| Compound | Space group | System | Theory | Average nearest-neighbor distance ⟨dNN⟩ [Å] | Separation of the film's two opposite outermost atomic planes [Å] | Shortest interatomic contact [Å] |
|---|---|---|---|---|---|---|
| RuSb2Sr | P4/nmm | (100) face, 8.7 Å film | r2SCAN meta-GGA | 2.829 | 7.015 | 2.544 |